DFT results

| crystal | space group | system | lab value | theory | remark | result |
|---|---|---|---|---|---|---|
| ordered HgS₀.₂₅Te₀.₇₅ | Pmm2, no. 25 | neutral Te-on-S antisite (TeS), 32-site supercell, all Δμ = 0 relative to the elemental phases | - | DFT (LDA) | doubtful: it includes the strain energy of another functional's geometry | E_form 0.2 eV |
| strontium gallium tantalate (Sr₂GaTaO₆) | I4/m, no. 87 | (100)-oriented surface, 11.1 Å thick film | - | DFT-PBEsol | - | calculated minimum vertical band gap 3.317 eV |
| cubic SrF2 | Fm-3m | (111) surface, 16.9 Å film | SrF2 (Fm-3m): ionisation energy = 10.96 eV (printed as work function, counted from valence band top) | DFT-PBEsol | - | ionisation energy 7.7 eV |
| SnZnCdGeO₆ | R3, no. 146 | - | - | DFT-PBE | - | elastic constant C33 26.66 GPa; elastic constant C44 16.83 GPa; maximum zone-centre vibrational frequency of the computational cell 614.7 1/cm; mixing energy relative to CdZnSn₂O₆ and CdZnGe₂O₆ in the R3 structure 4.889 meV per atom; polycrystalline Poisson's ratio ν (Hill average) 0.127; longitudinal wave speed cL in a polycrystal 3.606 km/s |
| carbon dioxide (CO₂) | P3₁21, no. 152 | Al substituting for C (AlC), sublattice concentration 1/18 | - | DFT-r2SCAN | - | calculated largest energy gap near the Fermi level 6.901 eV; calculated energy separation between the highest filled and lowest empty states 0.000 eV |
| AlNb₂N₃ | C2/m, no. 12 | O substituting for N (ON) (next to 3 Al and 3 Nb), sublattice concentration 1/18 | - | DFT-PBEsol | - | electronic DOS in a window of about ±0.4 eV centered on the Fermi energy 0.315 states/eV per atom |
| Cd₅MgSe₆ | P3m1, no. 156 | neutral missing Cd atom (VCd) (site 4 of 5), periodic cell with 48 atoms | - | DFT-r2SCAN | - | average outward displacement of the defect's nearest neighbors -0.161 angstrom; largest host-atom relaxation distance 0.272 angstrom |
| hexagonal Ta5Si3 | P63/mcm | neutral Si vacancy, 32-atom cell | - | DFT-PBE | - | average outward displacement of the defect's nearest neighbors -0.005 angstrom; largest host-atom relaxation distance 0.265 angstrom |
| Tl | P63/mmc | (0001) surface, 8.3 Å film | - | PBEsol+SOC | - | electronic DOS in a window of about ±0.2 eV centered on the Fermi energy 0.800 states/eV per atom |
| W₂MoNbS₃Se₅ | Pm, no. 6 | - | - | PBE+D3(BJ) | - | crystal density 7.550 g/cm³; avg. NN distance rNN 2.463 angstrom; unit-cell parameter a 5.662 angstrom; b-axis length 3.269 angstrom; lattice parameter c 12.45 angstrom; β (conventional cell) 90.53 degrees |
| indium (In) | - | (110) thin film, ca. 13 Å thick, outermost indium exchanged for tungsten | - | PW91 | - | electronic DOS in a window of about ±0.2 eV centered on the Fermi energy 1.139 states/eV per atom |
| (111) L12 MnPt₃ surface | Pm-3m, no. 221 | 6.8 Å thick film | - | DFT-r2SCAN | - | net spin moment 1.2 μB/atom |
| (110) Al₂TaTi surface | Pmmm, no. 47 | 4.6 Å thick film | - | DFT-PBE | - | vacuum work function 4.7 eV |
| (110) zinc-blende aluminum phosphide surface | - | 7.8 Å thick film | - | r²SCAN+rVV10 | - | surface formation energy 1.2 J m-2 |
| AlIn2GaO6 | R3 | - | - | DFT-PBEsol | - | static dielectric constant ε0 14 |
| LiCaAs | P-62m, no. 189 | - | - | DFT-PBE | - | atomic volume 21 Å^3/atom |
| Au₃Ag | Pm-3m, no. 221 | - | - | PET-OMAD-S (machine-learned potential) | - | atomic volume 17 Å^3/atom |
| CdSrGeTe₄ | - | (100) thin film, slab thickness of about 13 Å, indexed in the ordered cell, Te atoms nearest the surface replaced with Se | - | HSE06@PBE | - | ionisation energy 5.8 eV |
| (100) BiCuOTe surface | P4/nmm, no. 129 | 6.0 Å thick film | - | DFT-r2SCAN | doubtful | electronic DOS in a window of about ±0.2 eV centered on the Fermi energy 0.146 states/eV per atom |
| Al₃In₂As₂P₃ | Cm, no. 8 | - | - | MACE-MPA-0 (machine-learned potential) | - | longitudinal wave speed cL in a polycrystal 5.656 km/s; S-wave velocity of the polycrystalline material 2.985 km/s; Debye temperature ΘD from the average sound velocity 345.2 K |
| (110) zinc-blende aluminum arsenide surface | F-43m, no. 216 | 10.1 Å thick film | AlAs (F-43m): electron affinity = 3.5 eV (300 K) | HSE06@PBE | - | electron affinity χ 4.3 eV |
| (010) TiZrHfN₃ surface | Imm2, no. 44 | 6.7 Å thick film | - | DFT-r2SCAN | - | vacuum work function 2.2 eV |
| Sn₂AsPCl₂ | Pm, no. 6 | two-dimensional crystal, 2 monolayers | - | PBEsol+D3(BJ) | doubtful | ionisation energy 4.5 eV |
| GeSi₅ | P3m1, no. 156 | - | - | DFT-PBE | - | unit-cell parameter a 3.904 angstrom; lattice parameter c 9.554 angstrom; crystal density 2.805 g/cm³; avg. NN distance rNN 2.377 angstrom; closest contact distance among atoms other than hydrogen 2.365 angstrom |